Simulation summary

beta-Si3N4 (P6_3/m), complex formed by a phosphorus-for-silicon substitution and a phosphorus-for-silicon substitution by PBE0 (remark: some electrons of P_Si–P_Si(-4) may be the host's own; P_Si–P_Si(-4) may not be converged; P_Si–P_Si(-6) may not be converged; some electrons of P_Si–P_Si(-6) may be the host's own) -> transition level ε(-4/-6) measured from the VBM 6.03 eV